{"formula": "bare Ge(100), with buckled dimers (p(2×2))", "case": "surface Ge atom (bonded to 3 Ge, and to N of the adsorbate; 0.6 Å below the adsorbate-free surface's top heavy atom; one of 2 alike) beside intact adsorbed Zr(NMe2)4, coverage 0.78 per nm²", "xc": "HSE06 ΔSCF on r2SCAN+rVV10 geometries", "remark": "its lab check passed, but had no case like this; a 3p hole stands in for the 3d one", "Ge 3d5/2 BE (vs. E_vac of the adsorbate-free surface, one-point calibration to experiment) [eV]": 34.06, "Ge 3d5/2 chemical shift referenced to the substrate's own Ge 3d5/2 line [eV]": 0.24}
{"formula": "bare monoclinic HfO2(-111)", "case": "Ge atom (in Cl3Ge; bonded to 3 Cl, and to O of the surface) of reacted GeCl4 (split into Cl3Ge (on Hf and O) and Cl (on Hf)), coverage 0.76 per nm²", "xc": "PBEsol ΔSCF on r2SCAN+rVV10 geometries", "remark": "its lab check passed, but had no case like this; a 3p hole stands in for the 3d one; other products may be lower; less sure, as electrons probably drifted into a level that the hole pulls down", "Ge 3d5/2 BE (vs. E_vac of the adsorbate-free surface, one-point calibration to experiment) [eV]": 38.06}
{"formula": "bare Si0.5Ge0.5(100), with buckled dimers (p(2×2))", "case": "surface Ge atom (bonded to 3 Si, and to Ga of the adsorbate; 0.3 Å below the adsorbate-free surface's top heavy atom) beside reacted GaEt3 (split into C4H10Ga (on Ge) and C2H5 (on Si)), coverage 0.82 per nm²", "xc": "PBEsol ΔSCF on r2SCAN+rVV10 geometries", "remark": "its lab check passed, but had no case like this; one random arrangement of the alloy; a 3p hole stands in for the 3d one; other products may be lower", "Ge 3d5/2 BE (vs. E_vac of the adsorbate-free surface, one-point calibration to experiment) [eV]": 33.82, "Ge 3d5/2 chemical shift referenced to the substrate's own Ge 3d5/2 line [eV]": -0.11}